Within ωB97M(2) with measured sublimation enthalpies, the reaction Pt(CH3)3Cp(g) + 71/4 O3(g) → Pt(s) + 8 CO2(g) + 21/4 H2(g) + 71/4 O2(g) + 7/4 H2O(g) (remark: the same calculation in ωB97M-V missed its lab check) is found to have a reaction enthalpy at 298 K of -71.41 eV.

the reaction Ru(dmpd)2(g) + CH3OH(g) → Ru(s) + 2 Hdmpd(g) + HCHO(g) (Hdmpd: 2,4-dimethyl-1,3-pentadiene, dmpd: 2,4-dimethylpentadienyl) was studied in ωB97M(2) with measured sublimation enthalpies (remark: the same calculation in ωB97M-V missed its lab check), where its reaction enthalpy at 298 K equals 0.38 eV.

the reaction Ru(Me-amd)2(CO)2(g) + Al(CH3CH(CH2)CH3)3(g) → RuAl(s) + 3 CH3C(CH2)CH3(g) + 4/3 CH3CCH(g) + 4 HCN(g) + 2 CO(g) + 35/6 H2(g) (Me-amd: N,N'-dimethylacetamidinate) was studied in ωB97M-V with measured sublimation enthalpies and rev-vdW-DF2's formation energy of the solid (remark: this method missed its lab check), where its reaction enthalpy at 298 K equals 9.44 eV.

the reaction WH2Cp2(g) + 10 H2O2(g) → W(s) + 10 CO2(g) + 16 H2(g) was studied in ωB97M(2) with measured sublimation enthalpies (remark: the same calculation in ωB97M-V missed its lab check), where its reaction enthalpy at 298 K equals -29.12 eV.

the reaction Mo((CH3)3CN)2(N(CH3)2)2(g) + 2 SiH4(g) → MoSi2(s) + 2 CH3C(CH2)CH3(g) + 2 CH3NCH2(g) + 6 H2(g) + N2(g) was studied in ωB97M-V with measured sublimation enthalpies and rev-vdW-DF2's formation energy of the solid (remark: this method missed its lab check), where its reaction enthalpy at 298 K equals -0.05 eV.

the overall deposition reaction Al(C2H5)3(g) + 12 Ti(CH3)Cl3(g) → Ti3Al(s) + 9 TiCl4(g) + 9 C2H2(g) + 33/2 H2(g) was studied in CCSD(T) with measured sublimation enthalpies and rev-vdW-DF2's formation energy of the solid, where its reaction enthalpy at 298 K equals 23.58 eV.

Within ωB97M-V with measured sublimation enthalpies, the reaction Co(acac)2(g) + (CH3)3CNH2(g) → Co(s) + 2 OCHCHCO(g) + CHCNH2(g) + 3 C2H6(g) (acac: acetylacetonate) (remark: this method missed its lab check) is found to have a reaction enthalpy at 298 K of 5.45 eV.

Within CCSD(T) with measured sublimation enthalpies, the reaction Rh(CH2CHCHCH2)Cp(g) + 9 HCOOH(g) → Rh(s) + 18 CO(g) + 29/2 H2(g) is found to have a reaction enthalpy at 298 K of 11.65 eV.

Within ωB97M(2) with measured sublimation enthalpies and rev-vdW-DF2's formation energy of the solid, the reaction Sc(Me-amd)Cp2(g) + 3/2 SiCl4(g) → ScSi(s) + 1/2 SiCl2(g) + 7 C2H2(g) + N2(g) + 5 HCl(g) (Me-amd: N,N'-dimethylacetamidinate) (remark: the same calculation in ωB97M-V missed its lab check) is found to have a reaction enthalpy at 298 K of 21.30 eV.

the reaction 5 Ti(C6H6)2(g) + 3/2 Si3H8(g) → Ti5Si3(s) + 10 C6H6(g) + 3 H2(g) + 3/2 SiH4(g) was studied in ωB97M-V with measured sublimation enthalpies and rev-vdW-DF2's formation energy of the solid (remark: this method missed its lab check), where its reaction enthalpy at 298 K equals -11.28 eV.

the reaction 1/2 [Cu(Me-amd)]2(g) + 7/2 [AlH(CH3)2]2(g) → CuAl2(s) + Al(Me-amd)(CH3)2(g) + 4 Al(CH3)3(g) + 7/2 H2(g) (Me-amd: N,N'-dimethylacetamidinate) was studied in ωB97M-V with measured sublimation enthalpies and rev-vdW-DF2's formation energy of the solid (remark: this method missed its lab check), where its reaction enthalpy at 298 K equals -0.34 eV.

the reaction TaH3Cp2(g) + 2/3 Si3H8(g) → TaSi2(s) + 2 CpH(g) + 19/6 H2(g) was studied in ωB97M-V with measured sublimation enthalpies and rev-vdW-DF2's formation energy of the solid (remark: this method missed its lab check), where its reaction enthalpy at 298 K equals -0.87 eV.

the reaction NbCp(CO)4(g) + 10/3 SiH2I2(g) → NbSi2(s) + 5/3 CH3CCH(g) + 4/3 SiI2(g) + 4 CO(g) + 1/2 H2(g) + 4 HI(g) was studied in ωB97M(2) with measured sublimation enthalpies and rev-vdW-DF2's formation energy of the solid (remark: the same calculation in ωB97M-V missed its lab check), where its reaction enthalpy at 298 K equals 6.96 eV.

Within CCSD(T) with measured sublimation enthalpies and rev-vdW-DF2's formation energy of the solid, the reaction 2 Ni(PF3)4(g) + 3 AlI3(g) + 9/2 H2(g) → Ni2Al3(s) + 8 PF3(g) + 9 HI(g) is found to have a reaction enthalpy at 298 K of 9.12 eV.

Within ωB97M-V with measured sublimation enthalpies, the reaction Ir(EtCp)(chd)(g) + 39/4 O2(g) → Ir(s) + C6H6(g) + 7 CO2(g) + 11/2 H2O(g) (chd: 1,3-cyclohexadiene) (remark: this method missed its lab check) is found to have a reaction enthalpy at 298 K of -42.55 eV.

Within CCSD(T) with measured sublimation enthalpies and rev-vdW-DF2's formation energy of the solid, the reaction 8/3 Ti(CH3)Cl3(g) + 8/3 [Al(CH3)2Cl]2(g) → TiAl2(s) + 5/3 TiCl4(g) + 10/3 Al(CH3)Cl2(g) + 10 CH3(g) is found to have a reaction enthalpy at 298 K of 19.50 eV.

Within ωB97M(2) with measured sublimation enthalpies and rev-vdW-DF2's formation energy of the solid, the reaction Ti(CH3)2Cp2(g) + 2 SiH3CH3(g) → TiSi2(s) + 2 CpH(g) + 4 CH4(g) (remark: the same calculation in ωB97M-V missed its lab check) is found to have a reaction enthalpy at 298 K of -1.83 eV.

the reaction NiCl2(g) + SiH3Cl(g) → NiSi(s) + Cl2(g) + H2(g) + HCl(g) was studied in CCSD(T) with measured sublimation enthalpies and rev-vdW-DF2's formation energy of the solid, where its reaction enthalpy at 298 K equals 0.22 eV.

the overall reaction MoF6(g) + 6 SiH(CH3)3(g) → Mo(s) + 6 SiF(CH3)3(g) + 3 H2(g) was studied in ωB97M(2) with measured sublimation enthalpies (remark: the same calculation in ωB97M-V missed its lab check), where its reaction enthalpy at 298 K equals -8.85 eV.

Within ωB97M(2) with measured sublimation enthalpies and rev-vdW-DF2's formation energy of the solid, the reaction Ni(iPr-amd)2(g) + 2 SiH3N(CH3)2(g) → NiSi2(s) + 7 C2H4(g) + 6 HCN(g) + 9 H2(g) (iPr-amd: N,N'-diisopropylacetamidinate) (remark: the same calculation in ωB97M-V missed its lab check) is found to have a reaction enthalpy at 298 K of 13.34 eV.

the reaction Ni(acac)2(g) + 6 NH3(g) → Ni(s) + 6 HCN(g) + 4 CO(g) + 13 H2(g) (acac: acetylacetonate) was studied in ωB97M(2) with measured sublimation enthalpies (remark: the same calculation in ωB97M-V missed its lab check), where its reaction enthalpy at 298 K equals 14.95 eV.

the reaction 5 MoCl5(g) + 37 SiHCl3(g) → Mo5Si3(s) + 34 SiCl4(g) + 37/2 H2(g) was studied in ωB97M-V with measured sublimation enthalpies and rev-vdW-DF2's formation energy of the solid (remark: this method missed its lab check), where its reaction enthalpy at 298 K equals -27.83 eV.

Within ωB97M(2) with measured sublimation enthalpies, the reaction Cu(P(CH3)3)Cp(g) + 1/2 HCOOH(g) → Cu(s) + CpH(g) + P(CH3)3(g) + 1/2 CO2(g) (remark: the same calculation in ωB97M-V missed its lab check) is found to have a reaction enthalpy at 298 K of 0.21 eV.

the reaction Ni(CH2CHCH2)2(g) + AlI3(g) + 5/2 H2(g) → NiAl(s) + 2 CH3CHCH2(g) + 3 HI(g) was studied in CCSD(T) with measured sublimation enthalpies and rev-vdW-DF2's formation energy of the solid, where its reaction enthalpy at 298 K equals 0.12 eV.

the reaction 13 Al(C2H5)3(g) + 5 Ni(CH2CHCH2)2(g) → Ni5Al3(s) + 10 Al(CH2CHCH2)(C2H5)2(g) + 19/2 C2H4(g) + 19/2 C2H6(g) was studied in ωB97M(2) with measured sublimation enthalpies and rev-vdW-DF2's formation energy of the solid (remark: the same calculation in ωB97M-V missed its lab check), where its reaction enthalpy at 298 K equals -1.37 eV.

Within ωB97M(2) with measured sublimation enthalpies and rev-vdW-DF2's formation energy of the solid, the reaction CoCp2(g) + SiCl4(g) + 3 H2(g) → CoSi(s) + 2 CpH(g) + 4 HCl(g) (remark: the same calculation in ωB97M-V missed its lab check) is found to have a reaction enthalpy at 298 K of 2.70 eV.

Within ωB97M-V with measured sublimation enthalpies and rev-vdW-DF2's formation energy of the solid, the reaction Co(iPr-dad)2(g) + 8 SiH2I2(g) → CoSi2(s) + 2 CH3CCH(g) + 3 C2H4(g) + 6 SiI2(g) + 4 HCN(g) + 10 H2(g) + 4 HI(g) (iPr-dad: 1,4-diisopropyl-1,4-diazabutadiene) (remark: this method missed its lab check) is found to have a reaction enthalpy at 298 K of 20.81 eV.

Within CCSD(T) with measured sublimation enthalpies and rev-vdW-DF2's formation energy of the solid, the reaction TiI4(g) + 1/2 Si2Cl6(g) + 7/2 H2(g) → TiSi(s) + 3 HCl(g) + 4 HI(g) is found to have a reaction enthalpy at 298 K of 4.48 eV.

the overall reaction Co2(CO)8 (g) + SiH2I2 (g) → Co2Si (s) + 8CO (g) + 2HI (g) was studied in ωB97M(2) with measured sublimation enthalpies and rev-vdW-DF2's formation energy of the solid (remark: the same calculation in ωB97M-V missed its lab check), where its reaction enthalpy at 298 K equals 8.21 eV.